{"formula": "HgZnTe₂", "sg": "P3m1", "xc": "DFT (PBE)", "formation enthalpy [eV/atom]": -0.28}